formula; symmetry; theory; result
F6HfHg3Se2; P-3m1, #164; r2SCAN; "density of states effective mass for electrons 0.67 m₀; effective DOS N_c (T = 300 K) 1.4e+19 per cm³; energy separation between the two lowest conduction bands 1.27 eV; valence-band hole effective mass 3.2 m₀; density of states effective mass of holes 5.8 m₀; effective valence band density of states (300 K) 3.5e+20 per cm³"
C9H6N2O5; P-1; r2SCAN+rVV10; "density of states effective mass for electrons 6.6 m₀; effective DOS N_c (T = 300 K) 4.2e+20 per cm³; energy separation between the two lowest conduction bands 0.22 eV; valence-band hole effective mass 8.3 m₀; density of states effective mass of holes 8.4 m₀; effective valence band density of states (300 K) 6.1e+20 per cm³"
SmHIBr; R3m; r2SCAN+rVV10; "density of states effective mass for electrons 4.2 m₀; effective DOS N_c (T = 300 K) 2.1e+20 per cm³; energy separation between the two lowest conduction bands 0.36 eV; valence-band hole effective mass 1.1 m₀; density of states effective mass of holes 2.4 m₀; effective valence band density of states (300 K) 9.2e+19 per cm³"
AlCs2H6K; Fm-3m, #225; r2SCAN; "density of states effective mass for electrons 0.39 m₀; effective DOS N_c (T = 300 K) 6.1e+18 per cm³; energy separation between the two lowest conduction bands 2.91 eV; valence-band hole effective mass 6.8 m₀; density of states effective mass of holes 22 m₀; effective valence band density of states (300 K) 2.6e+21 per cm³"
MgPu2O8; C2/m; r2SCAN; "density of states effective mass for electrons 2.6 m₀; effective DOS N_c (T = 300 K) 1e+20 per cm³; splitting between the lowest CB and the next like-spin CB 0.02 eV; valence-band hole effective mass 9.1 m₀; density of states effective mass of holes 9.7 m₀; effective valence band density of states (300 K) 7.6e+20 per cm³"
CsNpO6Sb; Imma, #74; r2SCAN; "density of states effective mass for electrons 1.0 m₀; effective DOS N_c (T = 300 K) 2.6e+19 per cm³; splitting between the lowest CB and the next like-spin CB 0.26 eV; density of states effective mass of holes 39 m₀; effective valence band density of states (300 K) 6e+21 per cm³; E(VB) − E(VB−1) in the spin channel of the valence-band maximum 0.21 eV"
C13H10BrF3N2O2; P-1, #2; r2SCAN+rVV10; "density of states effective mass for electrons 5.0 m₀; effective DOS N_c (T = 300 K) 2.8e+20 per cm³; energy separation between the two lowest conduction bands 0.17 eV; valence-band hole effective mass 5.4 m₀; density of states effective mass of holes 5.5 m₀; effective valence band density of states (300 K) 3.2e+20 per cm³"
F5OV2; Pc, #7; r2SCAN+U; "density of states effective mass for electrons 5.1 m₀; effective DOS N_c (T = 300 K) 2.9e+20 per cm³; splitting between the lowest CB and the next like-spin CB 0.08 eV; energy separation to the opposite-spin conduction band minimum 1.11 eV; valence-band hole effective mass 7.5 m₀; density of states effective mass of holes 8.2 m₀"